Simulation summary

| Formula | Symmetry | Method | Result |
|---|---|---|---|
| kingite (Al3(PO4)2F3·7H2O) | - | r²SCAN+rVV10 | single-crystal elastic constant C44 37.7 GPa; single-crystal elastic constant C55 46.1 GPa; single-crystal elastic constant C66 21.7 GPa; single-crystal elastic constant C14 1.7 GPa; single-crystal elastic constant C15 -3.4 GPa; single-crystal elastic constant C16 1.3 GPa |
| triclinic Si2As2O7 | P-1 | r²SCAN+rVV10 | single-crystal elastic constant C45 -1.6 GPa; single-crystal elastic constant C46 -0.2 GPa; single-crystal elastic constant C56 0.5 GPa |
| YZr2N3 | P-3m1 | r2SCAN | single-crystal elastic constant C11 430 GPa; single-crystal elastic constant C12 120 GPa; single-crystal elastic constant C13 138 GPa; single-crystal elastic constant C33 427 GPa; single-crystal elastic constant C44 171 GPa; single-crystal elastic constant C14 22.7 GPa |
| trigonal lanthanum iron iridium oxide (LaFeIrO6) | P312 | r²SCAN+U | single-crystal elastic constant C11 236 GPa; single-crystal elastic constant C12 129 GPa; single-crystal elastic constant C13 101 GPa; single-crystal elastic constant C33 161 GPa; single-crystal elastic constant C44 53.3 GPa; single-crystal elastic constant C15 -21.3 GPa |
| rhombohedral indium chromium vanadium oxide (In2CrVO6) | R3 | r²SCAN+U | single-crystal elastic constant C11 328 GPa; single-crystal elastic constant C12 182 GPa; single-crystal elastic constant C13 131 GPa; single-crystal elastic constant C33 244 GPa; single-crystal elastic constant C44 61.2 GPa; single-crystal elastic constant C14 17.3 GPa |
| orthorhombic CsCuBr3 (cesium copper tribromide) | C222_1 | r²SCAN+rVV10 | single-crystal elastic constant C44 10.5 GPa; single-crystal elastic constant C55 9.7 GPa; single-crystal elastic constant C66 12.7 GPa |
| Sc4As2PS | P2/m | r2SCAN | single-crystal elastic constant C46 16.2 GPa |
| monoclinic intermetallic Cu8Zn2Ga | C2/m | r2SCAN | single-crystal elastic constant C11 228 GPa; single-crystal elastic constant C12 136 GPa; single-crystal elastic constant C13 75.6 GPa; single-crystal elastic constant C22 172 GPa; single-crystal elastic constant C23 134 GPa; single-crystal elastic constant C33 231 GPa |